r2SCAN run on Ti2TaNbC3 (R3m), neutral Ti-on-Ta antisite, 28-atom cell finished: N(E) within ~0.4 eV of E_F = 0.530 states/eV per atom
rSCAN run on TiFeP (P-62m) finished: N(E) within ~0.4 eV of E_F = 0.670 states/eV per atom
PBEsol run on MoNb3W2 (P4/mmm) finished: N(E) within ~0.4 eV of E_F = 0.695 states/eV per atom
BLYP run on half-Heusler MgPdSb, Sn dopant on a Sb site, dopant: Sn, 12.5% finished: N(E) within ~0.4 eV of E_F = 0.379 states/eV per atom
HSE06 run on GaPtZr (P-62m) finished: N(E) within ~0.4 eV of E_F = 0.191 states/eV per atom
HSE06 run on Hf5Sn4 (P6_3/mcm), neutral vacant Sn site (8-fold site), supercell size: 36 atoms finished: N(E) within ~0.4 eV of E_F = 0.414 states/eV per atom
optB88-vdW run on Ag5O6Pb2 (P-31m), neutral O self-interstitial, supercell size: 39 atoms finished: N(E) within ~0.4 eV of E_F = 0.213 states/eV per atom
r2SCAN+rVV10 run on Al7CoIr8 (I4/mmm), dopants close together finished: N(E) within ~0.4 eV of E_F = 0.160 states/eV per atom, spin polarization near E_F = -4.00 %, total spin magnetic moment of the cell = 5.248 μB, maximum local spin moment = 2.103 μB
PBEsol run on Ga4Pt3SnSr2 (P-4m2), Ca dopant on a Sr site, substituted fraction x = 1/8 finished: N(E) within ~0.4 eV of E_F = 0.456 states/eV per atom
LDA run on AgPt5 (P4/mmm), neutral vacant Pt site (site 1 of 3), supercell size: 24 atoms finished: N(E) within ~0.4 eV of E_F = 1.113 states/eV per atom
r2SCAN+SOC run on AlCu2Ti (Fm-3m), Ag dopant on an Al site, substituted fraction x = 1/8 finished: N(E) within ~0.4 eV of E_F = 0.369 states/eV per atom
HISS run on CaF2Sr (R-3m), O dopant on a F site, dopant: O, 12.5% (remark: doubtful: the average over energy may be far from the value at the Fermi level itself, and can even change the other way) finished: N(E) within ~0.4 eV of E_F = 0.210 states/eV per atom
HSE06 run on AlBaSi2Zn (I-4m2) finished: N(E) within ~0.4 eV of E_F = 0.315 states/eV per atom
v2-sregTM run on TaB (Cmcm), Zr substituting for Ta, 1 in 14 finished: N(E) within ~0.4 eV of E_F = 0.194 states/eV per atom
r2SCAN run on Ag2Sn (P-62m) finished: N(E) within ~0.4 eV of E_F = 0.297 states/eV per atom
N12 run on Sc2Hf3Zr3N8 (Fmmm) finished: N(E) within ~0.4 eV of E_F = 0.290 states/eV per atom, excess enthalpy over a mechanical mixture of Pm-3m ScZr3N4 and Pm-3m ScHf3N4 = -0.702 meV per atom